Q: What does r2SCAN+D3(BJ)-ATM give for the (010) surface of Ag2AuGaF6 (space group C2/m) (4.3 Å film)?
A: The electron affinity (EA) is 4.25 eV.

Task: estimate the DFT (PBEsol) result for HgAl3GaSb4Te (space group Pm).
Answer: hole effective mass (harmonic mean over directions) 0.107 m_0 and mixing energy relative to HgGa4Sb4Te and HgAl4Sb4Te in the R3m structure 0.431 meV per atom

Q: What does DFT (PBEsol) give for Nb2Ir2GaBi (space group Fdd2)?
A: The computed widest gap in the density of states around EF is 0.414 eV and the computed E_LUMO − E_HOMO is 0.414 eV.

Task: estimate the DFT (PBEsol) result for the (001) surface of LaRhSn2 (space group Cmcm) (6.9-Å-thick slab).
Answer: surface energy σ 1.06 J/m^2

Q: What does PET-OMat-S (machine-learned potential) give for the (010) surface of La6PtSe5 (space group C2/m) (19.1 Å film)?
A: The surface energy σ is 0.72 J/m^2.

Q: What does TASK give for Ir2CoPt (space group P4mm)?
A: The near-Fermi-level density of states (DOS, window half-width ≈ 0.4 eV) is 1.004 states/eV per atom, the electron spin polarization in an energy window around EF is -19.76 % and the maximum local spin moment is 2.132 μB.

Task: estimate the r2SCAN meta-GGA result for a freestanding sheet of ScBiTe3 (space group R3m) (1-layer-thick film).
Answer: computed smallest valence-to-conduction band gap at the same k-point 1.604 eV

Task: estimate the BEEF-vdW result for the (11-20) surface of La2YSc (space group R3m) (3.5-Å-thick slab).
Answer: E_vac − EF 2.92 eV